First-principles data

Ga₃AlNP₃ in Pmm2, #25 by HSEsol => computed band gap 1.35 eV
AgCuZnSiS₄ in I-4, #82 by TASK => electron effective mass m* 0.28 m_e
Na₂Zn₂SbAs in P-4m2, #115 by SevenNet-l3i5 (machine-learned potential) => frequency of the lowest Γ-point optical mode (negative values denote imaginary frequencies) 42.82 cm⁻¹
Y₂Cu₂Se in P-6m2, #187, in the Y₂Cu₂Te lattice by PBEsol => density of electronic states g(E) within roughly 0.2 eV on either side of the Fermi level 0.587 states/eV per atom
CuV₂Si₂ in P4/mbm, #127 by r²SCAN => enthalpy of formation -0.28 eV atom⁻¹
double perovskite Ba₂MnWO₆ by MS2 (remark: not the ground state) => computed band gap 0.60 eV
Lu2Pt in Pnma by vdW-DF2 (remark: doubtful: it includes the strain energy of another functional's geometry) => enthalpy of formation -1.00 eV atom⁻¹
AlCo in Pnma by BEEF-vdW => computed band gap 0.00 eV; vs lab value: AlCo (Pm-3m): band gap = 0 eV (metallic, no gap)